crystal & space group & theory & result & expt. \\
\hline
monoclinic Ti$_{3}$Pd$_{4}$In$_{2}$ & C2/m, monoclinic & r²SCAN & compression modulus 145 GPa & - \\
Cs3CrCl7 & P21/c & r2SCAN+U+rVV10 & V/N 30.6 A^3/atom & - \\
Cs2Ni3Te4 & Fmmm & r2SCAN+rVV10 & DOS effective mass m$_{d}$* of the conduction band 1.7 m_0; effective DOS N$_{c}$ (T = 300 K) 5.5e+19 per cm³; energy distance from the lowest conduction band to the next 0.41 eV; hole effective mass 0.87 m_0; valence band DOS mass 2.3 m_0; valence band effective density of states N$_{v}$ at room temperature 9e+19 per cm³ & - \\
orthorhombic TiNi$_{2}$B$_{4}$ & Immm, orthorhombic & r²SCAN & width of the photon-energy range with hyperbolic dispersion 0.00 eV; mean imaginary part of the interband dielectric function from 800 to 2500 nm 30 & - \\
cubic RhAsTe & P2$_{1}$3, cubic & r2SCAN + SOC & r²SCAN energy gap with spin-orbit interaction 0.66 eV & - \\
Au2BiP2 & Cmcm & r²SCAN & P–P nearest-neighbor distance 2.20 Å; nearest-neighbour Au–P distance 2.34 Å; nearest-neighbour Au–Bi distance 2.90 Å & - \\
hexagonal LaNi$_{4}$Al$_{6}$ & P-6m2, hexagonal & r²SCAN & width of the photon-energy range with hyperbolic dispersion 0.00 eV; mean imaginary part of the interband dielectric function from 800 to 2500 nm 40 & - \\
monoclinic Li$_{4}$ThSe$_{4}$ & C2/m, monoclinic & r²SCAN & electron m* (∥ b) 0.64 m_0; electron effective mass along the a axis 1.3 m_0 & - \\
tetragonal gadolinium dicarbide & - & r²SCAN & formation energy from the elements -0.31 eV atom⁻¹ & formation enthalpy = -25 kcal/mol (298 K) \\
monoclinic Ca$_{3}$Rh$_{2}$As$_{4}$ & C2/m, monoclinic & r²SCAN & average atomic basin volume of calcium from Bader analysis 13.8 Å^3; average atomic basin volume of rhodium from Bader analysis 20.0 Å^3; average atomic basin volume of arsenic from Bader analysis 26.5 Å^3 & - \\
RuV3S6 & P-1 & r²SCAN & magnetization 0.071 T; spin polarization P at the Fermi energy 81 % & - \\
monoclinic YHfF$_{7}$ & P2$_{1}$, monoclinic & r²SCAN & DOS effective mass m$_{d}$* of the conduction band 3.0 m_0; effective DOS N$_{c}$ (T = 300 K) 1.3e+20 per cm³; energy distance from the lowest conduction band to the next 0.04 eV; hole effective mass 20 m_0; valence band DOS mass 17 m_0; valence band effective density of states N$_{v}$ at room temperature 1.7e+21 per cm³ & - \\
monoclinic Mg$_{3}$Sc$_{2}$UN$_{6}$ & C2/m, monoclinic & r2SCAN + SOC & valence-band spin-splitting energy 0.00 meV; linear-in-k valence-band spin-splitting parameter 0.00 eV Å; conduction-band spin splitting 0.00 meV; conduction-band spin-splitting constant α 0.00 eV Å & - \\
tetragonal YSnS & P4/nmm, tetragonal & r²SCAN & absorption cross section per unit volume of a small sphere in water from 400 to 700 nm 19 μm²/μm³; absorption cross section per unit volume of a small sphere in water from 700 to 1350 nm 6.3 μm²/μm³ & - \\
orthorhombic Ca$_{5}$PdAu$_{2}$ & Pbam, orthorhombic & r²SCAN & formation energy from the elements -0.65 eV atom⁻¹ & - \\
tetragonal Zr$_{2}$VPtN & P4/mmm, tetragonal & r²SCAN & mean imaginary part of the interband dielectric function from 800 to 2500 nm 30 & - \\
trigonal CePu$_{2}$O$_{6}$ & P-3m1, trigonal & r²SCAN & effective mass of conduction electrons within the a–b plane 4.4 m_0; m$_{e}$*[001] 14 m_0 & - \\
tetragonal Mn$_{3}$FePt$_{12}$ & P4/mmm, tetragonal & r²SCAN & 3d orbital population per Mn atom (occupied states) 5.5; barycentre of the filled part of the Mn 3d band referenced to the Fermi energy -2.86 eV; 3d orbital population per Fe atom (occupied states) 6.4; barycentre of the filled part of the Fe 3d band referenced to the Fermi energy -4.17 eV; 5d orbital population per Pt atom (occupied states) 9.0; barycentre of the filled part of the Pt 5d band referenced to the Fermi energy -3.51 eV & - \\
Tl3LaY2S6 & C2/m & HSE06 & theoretical band gap 2.30 eV & - \\
tetragonal ZrAsSe & P4/nmm, tetragonal & r²SCAN & unscreened Drude plasma energy 4.80 eV; smallest principal Drude plasma energy ħω_p 1.25 eV; lowest plasmon energy 19.23 eV; solar absorptivity of the opaque material 51 %; T$_{lum}$ (film thickness 10 nm) 34 %; width of the photon-energy range with hyperbolic dispersion 0.55 eV & - \\
rhombohedral ScMg$_{3}$In & R3m, rhombohedral & r²SCAN & 3d orbital population per Sc atom (occupied states) 2.1; barycentre of the filled part of the Sc 3d band referenced to the Fermi energy -1.23 eV; 5s orbital population per In atom (occupied states) 1.5; barycentre of the filled part of the In 5s band referenced to the Fermi energy -5.89 eV; 5p orbital population per In atom (occupied states) 3.4; barycentre of the filled part of the In 5p band referenced to the Fermi energy -2.51 eV & - \\
triclinic CaLaFeVO$_{6}$ & P1, triclinic & HSE06 & theoretical direct gap E$_{g}$^dir 2.63 eV & - \\
Ba2CuO4 & I4/mmm & r²SCAN & density of states at the Fermi energy 0.34 per eV per atom & - \\
tetragonal La$_{2}$Zn$_{4}$InSi$_{3}$ & P-4m2, tetragonal & r²SCAN & formation energy from the elements -0.44 eV atom⁻¹ & - \\